Ti5Ni3 (P4/mmm) | EAM (force field) | bulk modulus 119 GPa
YAuOSe (#67) | DFT-PBEsol | bulk modulus 92 GPa
LiNbOsSn (F-43m) | DFT (LDA) | bulk modulus 191 GPa
Al₂PBi (#122) | DFT-PBEsol | bulk modulus 62 GPa
Ca2Zr3O8 (C2/m) | PBE0 | bulk modulus 121 GPa
CdPbPAs (#24) | DFT-r2SCAN | bulk modulus 52 GPa
W₄Mo₂C₃Si₃ (#156) | PET-MAD-S 1.6 (machine-learned potential) | bulk modulus 254 GPa
Mg3Zn3SSe2Te3 (Pm) | DFT-PBEsol | bulk modulus 49 GPa
Sc₃RuAl₃Sn₂ (#189) | DFT-PBEsol | bulk modulus 93 GPa
BaAs₂P (#12) | DFT-PBEsol | bulk modulus 43 GPa
InAl₂BAs₄ (#156) | MACE-MPA-0 (machine-learned potential) | bulk modulus 70 GPa
orthorhombic calcium dichloride (#58) | DFT-PBEsol | bulk modulus 20 GPa
TaNbCo₆ (#225) | PET-OMat-S (machine-learned potential) | bulk modulus 211 GPa
Mg₂BN₂I (#15) | PBEsol+SOC | bulk modulus 69 GPa
CdY₂Ag (#123) | DFT-PBEsol | bulk modulus 69 GPa
Al₄AsP₃ (#156) | DFT-PBEsol | bulk modulus 83 GPa
Ag₂Cu₂Sn (#107) | DFT-HSE06 | bulk modulus 83 GPa
Ca₂HgNAs (#123) | DFT-PBEsol | bulk modulus 71 GPa
PdPtAgIn (#139) | DFT-PBEsol | bulk modulus 161 GPa
BaSr₂Sb₂ (#164) | PET-OMAD-S (machine-learned potential) | bulk modulus 28 GPa
SiGe5P8 (Cc) | PET-MAD-S 1.6 (machine-learned potential) | bulk modulus 48 GPa
SnSi₂Ge₃ (#8) | PET-OMAD-S (machine-learned potential) | bulk modulus 65 GPa
Cs₂Na₃AgF₆ (#5) | SevenNet-l3i5 (machine-learned potential) | bulk modulus 31 GPa
CuNiGe3O8 (Cm) | PET-OMat-S (machine-learned potential) | bulk modulus 138 GPa